Simulation summary

Formula & Symmetry & System & Theory & Remark & Result \\
\hline
Co5Cu & P-62m & +3.6% uniaxial strain along [1-100], other dimensions held & vdW-DF2 & - & near-Fermi-level density of states (DOS, window half-width ≈ 0.2 eV) 0.757 states/eV per atom; spin polarisation near the Fermi level -62.01 %; largest local spin magnetic moment μ_spin 1.618 Bohr magnetons \\
SnSi7C8 & Pm & - & DFT-PBE & - & minimum first-shell distance around C 1.829 angstrom; first-shell C bond distance (max.) 2.137 angstrom \\
Sr2SnPbO6 & Fm-3m & - & DFT (r2SCAN) & - & average electron effective mass 0.14 mₑ \\
Al₅PtNi & R3m & - & EAM (force field) & doubtful: it relaxed to a cell whose proportions differ from the given one's by over 8% & bulk modulus 91 GPa \\